DFT results

Formula; Case; Method; Remark; Mean ICOHP of the intact back bonds to Ge, Si before the modification (surface Ge bonded to 1 Br of the added atoms) [eV]; Mean ICOHP of the intact back bonds to Ge, Si after the modification (surface Ge bonded to 1 Br of the added atoms) [eV]
initially bare Si0.5Ge0.5(100), with buckled dimers (p(2×2)), after adsorbing 9.8 Br per nm²; cell area 1.23 nm²; r2SCAN+rVV10; "a rebuilt layer, which a real surface needn't reach; from a provisional projection; one random arrangement of the alloy"; -4.71; -5.06